Simulation summary

cubic perovskite CsCaF3, -1% biaxial strain in the (001) plane
functional: MACE-MPA-0+D3(BJ) (machine-learned potential)
E(ε) − E(0): 1.298 meV per atom
⟨σ∥⟩ (tension positive): -1.124 GPa